formula, case, theory, remark, quadrupole coupling C_Q of ¹⁷O [MHz]
amorphous In-Zn mixed oxide with a molar In-to-Zn ratio of 2:1, "O atom (bonded to 4 In; 3.40 Å from the defect) at an O vacancy holding one H (charge -1; as H on metal; the missing O was bonded to 3 In; nearest metals In at 1.7 Å, In at 2.3 Å, In at 2.5 Å, In at 3.0 Å and In at 3.0 Å)", HSE06 on r2SCAN geometries, "such values missed their lab check; a learned potential made the glass; the structure isn't a minimum in HSE06; it may ionize in a larger cell; metals trap two of the electrons, and in HSE06 such forms are almost never as stable as charge +1", 2.58
amorphous phase of In-Ga-Zn-O with 2:3:1 cation stoichiometry, "O atom (bonded to 1 In and 2 Ga at 1.84 to 2.26 Å), undefected host, quenched structure no. 3", HSE06 on r2SCAN geometries, such values missed their lab check; a learned potential made the glass, 6.57
amorphous phase of In-Ga-Zn-O with 1:4:1 cation stoichiometry, "O atom (bonded to 1 In and 2 Ga; 2.54 Å from the defect) at an O vacancy (charge +2; the missing O was bonded to 2 Ga and 1 Zn; nearest metals Ga at 2.1 Å, Ga at 2.4 Å, Ga at 2.8 Å, Ga at 3.0 Å and Zn at 3.2 Å)", HSE06 on r2SCAN geometries, such values missed their lab check; a learned potential made the glass, 6.44
amorphous In-Ga oxide (In:Ga = 1:2), "O atom (bonded to 1 In and 2 Ga; 2.99 Å from the defect) at an O vacancy (charge 0; the missing O was bonded to 3 In and 1 Ga; nearest metals Ga at 1.8 Å, In at 2.0 Å, In at 2.0 Å, In at 2.8 Å and In at 3.6 Å)", LAK on r2SCAN geometries, such values missed their lab check; a learned potential made the glass, 3.79
amorphous phase of In-Ga-Zn-O with 3:2:1 cation stoichiometry, "O atom (bonded to 2 In and 1 Ga; 3.22 Å from the defect) at interstitial H (charge -1; as H on metal; nearest metals In at 1.8 Å, In at 2.2 Å, Ga at 3.0 Å, Zn at 3.6 Å and In at 3.7 Å)", LAK on r2SCAN geometries, such values missed their lab check; a learned potential made the glass; usually not the lowest form at this charge; includes a lasting rearrangement of the glass, 4.82
amorphous Ga-Zn mixed oxide with a molar Ga-to-Zn ratio of 5:1, "O atom (bonded to 3 Ga; 2.90 Å from the defect) at interstitial H (charge -1; as a hydroxyl; nearest metals Zn at 2.3 Å, Ga at 2.3 Å, Ga at 2.4 Å, Ga at 2.7 Å and Ga at 3.0 Å)", LAK on r2SCAN geometries, such values missed their lab check; a learned potential made the glass; metals trap two of the electrons; includes a lasting rearrangement of the glass, 5.65